Computed values

ωB97M-V/SMD//B3LYP-D4 run on first intermediate on the reaction path for Ga–O cleavage by HF2⁻(aq) in Ga2O3 modeled as the Ga(OH)2(H2O)-OGa(OH)2(H2O) cluster, 3 further explicit waters, etchant at 1 mol/L, a path on which the metal first binds the new group; at this point: with the bond whole and a new group other than water on the metal finished: Wiberg bond order of the new Ga–F bond = 0.51